First-principles data

[DFT (r2SCAN)] orthorhombic HfPd5 (space group Cmmm, no. 65), same cell size and shape as VPd5: D(E) averaged from about 0.2 eV below to about 0.2 eV above E_F = 0.383 states/eV per atom
[BLYP] orthorhombic Ti2BN (space group Cmcm, no. 63), under +0.75% shear between [100] and [010]: D(E) averaged from about 0.2 eV below to about 0.2 eV above E_F = 0.376 states/eV per atom
[DFT (PBEsol)] tetragonal BaAgSn3 (space group I4mm, no. 107), same cell size and shape as BaCuSn3: D(E) averaged from about 0.2 eV below to about 0.2 eV above E_F = 0.235 states/eV per atom
[HSEsol] cubic TiNiCuIn (space group F-43m, no. 216): D(E) averaged from about 0.2 eV below to about 0.2 eV above E_F = 0.321 states/eV per atom, mean magnitude of the group velocity on the Fermi surface = 4.544 10⁵ m/s, shear modulus (VRH average) = 58.65 GPa, VRH-averaged elastic modulus E = 156.7 GPa, stiffness matrix element C11 = 200.7 GPa, stiffness matrix element C12 = 138.4 GPa
[DFT-LDA] tetragonal TaCu (space group P4/nmm, no. 129): D(E) averaged from about 0.2 eV below to about 0.2 eV above E_F = 0.891 states/eV per atom, mean magnitude of the group velocity on the Fermi surface = 3.177 10⁵ m/s
[hybrid DFT (HSE06)] monoclinic Cu2NiSiSe2Te2 (space group C2, no. 5): D(E) averaged from about 0.2 eV below to about 0.2 eV above E_F = 0.368 states/eV per atom
[DFT (PBEsol)] cubic Sc2IrCu (space group Fm-3m, no. 225), +0.8% (110) biaxial strain: D(E) averaged from about 0.2 eV below to about 0.2 eV above E_F = 0.594 states/eV per atom, mean magnitude of the group velocity on the Fermi surface = 4.813 10⁵ m/s, E(ε) − E(0) = 1.322 meV per atom, mean in-plane stress σ_∥ (positive = tensile) = 1.627 GPa
[DFT-LDA] trigonal ZrWNb2N4 (space group P3m1, no. 156): D(E) averaged from about 0.2 eV below to about 0.2 eV above E_F = 0.415 states/eV per atom
[DFT (PBEsol)] La2Ag2O5 (space group C2/m), at 8 GPa: D(E) averaged from about 0.2 eV below to about 0.2 eV above E_F = 0.277 states/eV per atom
[r2SCAN-L] tetragonal Ga4AsBi3 (space group I-42m, no. 121): D(E) averaged from about 0.2 eV below to about 0.2 eV above E_F = 0.041 states/eV per atom
[DFT-LDA] tetragonal SrCa2Au (space group P4mm, no. 99): D(E) averaged from about 0.2 eV below to about 0.2 eV above E_F = 0.861 states/eV per atom, mean magnitude of the group velocity on the Fermi surface = 3.584 10⁵ m/s
[DFT-LDA] rhombohedral WTa2VC3 (space group R3m, no. 160): D(E) averaged from about 0.2 eV below to about 0.2 eV above E_F = 0.434 states/eV per atom
[DFT (PBEsol)] tetragonal PrRuSi (space group P4/nmm, no. 129) (remark: doubtful: a missing or small moment may come from starting with too little spin, or none): D(E) averaged from about 0.2 eV below to about 0.2 eV above E_F = 5.109 states/eV per atom
[DFT (r2SCAN)] tetragonal La3Zn2Sn (space group P4/mmm, no. 123): D(E) averaged from about 0.2 eV below to about 0.2 eV above E_F = 0.856 states/eV per atom, free-carrier plasma energy averaged over all directions = 3.542 eV, intraband plasma energy for polarisation parallel to the basal plane = 3.731 eV, free-carrier plasma energy in the c direction = 3.129 eV, direction-averaged ρλ = 17.91 10⁻¹⁶ Ω m², bulk resistivity × MFP, basal plane = 16.41 10⁻¹⁶ Ω m²
[DFT (r2SCAN)] InMnVBr6 (space group P312): D(E) averaged from about 0.2 eV below to about 0.2 eV above E_F = 0.393 states/eV per atom, spin polarization near the Fermi level = 84.10 %, shear modulus (VRH average) = 11.48 GPa, VRH-averaged elastic modulus E = 29.12 GPa, stiffness matrix element C11 = 48.84 GPa, stiffness matrix element C12 = 20.49 GPa
[WC] orthorhombic HfAgInSn (space group Pmmm, no. 47): D(E) averaged from about 0.2 eV below to about 0.2 eV above E_F = 0.415 states/eV per atom, mean magnitude of the group velocity on the Fermi surface = 6.481 10⁵ m/s